1. intermetallic TiTaFeIr (F-43m): r2SCAN permittivity at 633 nm (ε1) 0.85, permittivity at 633 nm (ε2) 24
2. C36H30N4 (P-1): r²SCAN+rVV10 mean electron effective mass 5.70 m_e
3. C12H11IN2S (Cc): r²SCAN+rVV10 shifted to the HSE06 gap refractive index at 589 nm (at 41° from c) 1.67, refractive index at 589 nm (at 16° from a) 1.94, refractive index at 589 nm (along b) 2.15
4. lanthanum iridium palladium arsenide (La2IrPd3As4) (P-4m2): r2SCAN hydrostatic bulk modulus 126 GPa
5. BaSrMnS3 (Pnma): r²SCAN+rVV10 shifted to the HSE06 gap refractive index at 589 nm (along a) 2.32, refractive index at 589 nm (along b) 2.38, refractive index at 589 nm (along c) 2.33
6. C2H6BiN9OS (P-1): r²SCAN+rVV10 formation energy 0.1 eV/atom
7. PtAgIO6 (P-31c): r2SCAN mean Bader basin volume (Ag) 18.0 Å³, mean Bader basin volume (Pt) 12.9 Å³, mean Bader basin volume (I) 9.4 Å³, mean Bader basin volume (O) 13.3 Å³
8. Ni2O(SO4) (I41/amd): r²SCAN+U mean electron effective mass 6.10 m_e
9. C13H18F3NO4 (P2_1): r²SCAN+rVV10 mean Bader charge (C) 0.50 e, mean Bader charge (H) 0.08 e, mean Bader charge (O) -1.16 e, mean Bader charge (N) -1.23 e, mean Bader charge (F) -0.68 e
10. iron phosphide (FeP3) (Im-3): r2SCAN unscreened plasma energy of free electrons 1.74 eV, lowest plasmon 21.67 eV, sunlight absorbed by an opaque piece 59 %, daylight through a 10 nm film 35 %, mean interband ε2 from 800 to 2500 nm 14
11. praseodymium ruthenium silicide (PrRuSi) (P4/nmm): r2SCAN shear modulus 48.4 GPa, Young's modulus 120 GPa, Poisson ratio 0.25, density 7.11 g/cm³, hydrostatic bulk modulus 68.9 GPa, universal anisotropy index 1.8
12. bismuth aluminum oxide (Bi3Al5O12) (Ia-3d): r²SCAN shifted to the HSE06 gap refractive index at long wavelengths 2.11, electronic permittivity 4.43, refractive index at 589 nm 2.16, Abbe number 27, onset of direct absorption at 1 per μm 4.59 eV, calculated onset above band gap 0.23 eV